{"formula": "gas-phase dissociative electron attachment e⁻ + Ti(NMe2)(OH) → Ti(OH) + NMe2⁻", "xc": "ωB97M-V//ωB97X-D3(BJ)", "remark": "not checked against measurements; a ground state's spin is unsure", "thermochemical threshold energy at 0 K [eV]": 3.07}
{"formula": "initially bare Si(100), with buckled dimers (p(2×2)), after adsorbing 10.2 Br per nm²", "case": "reaction HBr(g) → Br(surface) + 1/2 H2(g), 1.18 nm² cell", "xc": "r2SCAN+rVV10", "remark": "this method missed its lab check on metals; a rebuilt layer, which a real surface needn't reach", "mean reaction energy (from zero up to this coverage) [eV]": -1.40}
{"formula": "TMSCl adsorbed on the clean Pt(111) surface", "case": "not dissociated, surface concentration 0.94E14 cm-2", "xc": "rev-vdW-DF2", "remark": "at best metastable, as a reacted form is lower in r2SCAN+rVV10", "shortest bond from adsorbate Cl to surface Pt [Å]": 2.66}
{"formula": "amorphous In-Ga-Zn oxide (In:Ga:Zn = 5:1:6)", "case": "In atom (neighbours O at 2.09, 2.12 and 2.13 Å; nearest metal Zn at 2.94 Å; 2.29 Å from the defect) with the most spin in its sphere at an O vacancy holding one H (charge 0; as H on metal; the missing O was bonded to 2 In and 2 Zn; nearest metals Zn at 1.9 Å, Zn at 2.1 Å, In at 2.1 Å, In at 2.3 Å and In at 3.7 Å)", "xc": "HSE06 on r2SCAN geometries", "remark": "a learned potential made the glass; this form is never the stable one in HSE06", "net s spin on the atom (in its PAW sphere) [electrons]": 0.071, "net p spin on the atom (in its PAW sphere) [electrons]": 0.058, "net d spin on the atom (in its PAW sphere) [electrons]": 0.006}
{"formula": "reaction Ta((CH3)3CN)(N(CH3)2)2(NH3)* → Ta((CH3)3CN)(N(CH3)2)(NH3)* + N(CH3)2* on N-terminated ε-TaN(10-11)", "xc": "harmonic transition-state theory on optB88-vdW//rev-vdW-DF2", "remark": "the same calculation in rev-vdW-DF2 missed its lab check on barriers; the barrier may be too low, as DFT didn't follow the whole path", "log10 of the forward rate constant in s⁻¹ (200 °C)": 7.8, "log10 of the forward rate constant in s⁻¹ (300 °C)": 8.9, "log10 of the forward rate constant in s⁻¹ (400 °C)": 9.6, "log10 of the backward rate constant in s⁻¹ (300 °C, per site at unit coverages)": -1.7}
{"formula": "reaction Si2H6* → SiH3SiH2* + H* on Si-terminated CoSi2(111) precovered with 6.3 CH2CHCH2 per nm²", "case": "lateral cell area: 1.12 nm²", "xc": "rev-vdW-DF2", "remark": "this method missed its lab check on clean surfaces' barriers; the surface itself rearranges; the layer rearranges into a higher form than its reference, and a lower one may exist; the search may have missed a lower arrangement of the layer; the barrier may be too low, as DFT didn't follow the whole path; a lower path may have been missed", "reverse activation barrier from the separately adsorbed products [eV]": 1.25}
{"formula": "4H-SiC", "sg": "P6_3mc, No. 186", "case": "point defect Be_Si, 4H phase, 1×10²⁰ cm⁻³ defects on Si h sites, charge state -2, at 300 K, within the RTA, without free-carrier scattering", "xc": "r2SCAN + T-matrix and Boltzmann transport", "remark": "this method missed its lab check on dopants that give free carriers; the defect's scattering is probably a little low; the change in the bonds probably reaches beyond the atoms calculated", "phonon frequency (below which 50% of the heat is carried) [THz]": 4.3, "phonon mean free path (below which 50% of the heat is carried) [nm]": 950}
{"formula": "Zr-alloyed polar Pca2₁ HfO2 with Zr on 75% of cation sites", "case": "fully relaxed Zr24Hf8O64 supercell, one special quasi-random structure", "xc": "r2SCAN+rVV10", "mean Born effective charge of Zr [e]": 5.36, "mean Born effective charge of Hf [e]": 5.26, "mean Born effective charge of O [e]": -2.67}
{"formula": "β-phase Si3N4 (0001) surface functionalized with OH at 6.0 groups/nm² and NH at 6.0 groups/nm²", "case": "etch step (*N)2(*NH)SiF + HF(g) + NH3(g) → (*N)(*NH)SiF2 + *NH + NH3(g) (HF breaking the Si-N back bond (to *N), with NH3 as the proton's relay), 1.50 nm² slab model", "xc": "r2SCAN+rVV10", "remark": "the surface is metastable, as it has a lower form", "change in the cell's outward dipole (after the step, with any gaseous product gone, from the surface before the step) [e Å]": 0.00}
{"formula": "Si2H6 adsorbed on bare rutile-phase SnO2(110)", "case": "not dissociated, surface concentration 0.78E14 cm-2", "xc": "r2SCAN+rVV10", "remark": "at best metastable, as a reacted form is lower in r2SCAN+rVV10; some Bader basins are ill defined", "net Bader charge on the adsorbate [e]": 0.16}
{"formula": "hcp Os (11-25)[1-100] symmetric tilt grain boundary", "xc": "DFT (r2SCAN)", "remark": "not checked against measurements", "work of separation to the crystal's plain, relaxed faces [J/m²]": 5.66, "work of cleaving the perfect crystal on the boundary's planes [J/m²]": 8.32}
{"formula": "shorted MIM capacitor with a wurtzite Al0.67Sc0.33N(0001) dielectric and Ir(110) electrodes", "case": "monodomain layer 8 cation planes thick, lower-fraction cation ordered into zigzag chains, abrupt junctions, fcc Ir strained to be commensurate with the layer, plane index rising toward the interface P points to", "xc": "r2SCAN+rVV10", "remark": "not checked against measurements", "density of states at the Fermi level in cation plane 7 [per eV per cation]": 0.010, "density of states at the Fermi level in cation plane 8 [per eV per cation]": 0.042}